Calculated properties

monoclinic Sr2Se3 (C2/c) / r2SCAN+rVV10 shifted to the HSE06 gap / calculated onset–gap separation (E_onset − E_gap) 0.10 eV / lowest photon energy with direct absorption coefficient α_dir ≥ 10 μm⁻¹ 2.62 eV / α_direct at λ = 589 nm 0.00 per μm / ideal solar cell efficiency for a 0.5 μm thick absorber with direct absorption only 10.4 %